According to DFT (r2SCAN), Ge₂LaNiSi [I4mm] has a total magnetic moment per atom of 0.00 Bohr magnetons per atom.

According to DFT (r2SCAN), ScGe₂ (scandium germanide) [Cmcm] has a compression modulus of 86 GPa.

According to r2SCAN+U, Bi₂CuO₄ (bismuth copper oxide) [P4/ncc] has a phonon mean free path at 50% cumulative lattice thermal conductivity at 300 K (BTE, r2SCAN+U) of 54.8 nm and a r2SCAN+U BTE 4ph share of heat-carrying phonon scattering at T = 300 K of 7.0 %.

At the hybrid DFT (HSE06) level, ReGa₂Ge (rhenium gallium germanide) [P4₂/mnm] shows a theoretical VBM–CBM gap of 0.67 eV.

At the DD-r2SCANH with spin-orbit coupling level, As₄S₃ [R3] shows an energy by which the lowest direct gap exceeds the band gap with the DD-r2SCANH functional of 0.29 eV.

At the DFT (r2SCAN) level, B₂CPd₂Y (112) [I4/mmm] shows an E_surf of 1.31 J/m².

According to Boltzmann equation in r2SCAN, spinel Co₂O₄Zn (temperature: 300, grain: 1000) has a Tr(κ_L)/3 at 300 K from DFT (r2SCAN) and the Boltzmann transport equation of 57.82 W m-1 K-1, a smallest principal value of the lattice thermal conductivity tensor at 300 K from the Boltzmann transport equation with r²SCAN of 57.82 W m-1 K-1, a highest-to-lowest directional ratio of lattice thermal conductivity κ_l at 300 K obtained by solving the BTE with r2SCAN force constants of 1.00, a ⟨Γ/ω⟩ (phonon BTE, r2SCAN, 300 K) of 0.32 %, a relative coherence contribution to the lattice thermal conductivity at 300 K (BTE, r2SCAN) of 1.17 % and an orientationally averaged lattice thermal conductivity κ_lat for 1000 nm grains at 300 K from the Boltzmann transport equation with r2SCAN of 43.96 W m-1 K-1.

At the G₀W₀@r2SCAN (with r2SCAN's spin-orbit coupling added) level, Cl₂Se₂Zn₃ [P-4m2] shows a theoretical direct QP gap (G₀W₀+SOC) of 3.76 eV and a theoretical E_g,dir − E_g (G0W0+SOC) of 0.00 eV.

According to r2SCAN, quasi-harmonic to first order, ordered Ba₀.₅Sr₀.₅F₂ [I4₁/amd] has a mean linear thermal expansion coefficient at 300 K from r2SCAN of 18.6 ×10⁻⁶ K⁻¹, a mode-averaged Grüneisen parameter at 300 K calculated with the r²SCAN functional of 1.71 and an isochoric temperature derivative of pressure at 300 K from r2SCAN of 3.60 MPa/K.

According to DFT (r2SCAN), BMn₂N₄P [I-4] has a maximum local magnetic moment of 3.78 μ_B, a magnetization of 0.00 T and an energy of the lowest non-ferromagnetic order relative to the ferromagnetic state of -394 meV per magnetic atom.

At the Boltzmann equation in r2SCAN+U level, TlCuO (thallium copper oxide) [I-4m2] (temperature: 300) shows a mean phonon Γ/ω at 300 K (r2SCAN+U BTE) of 9.14 %.

According to r2SCANh, GeO₃Ti [R-3] has a formation energy per atom of -2.46 eV/atom.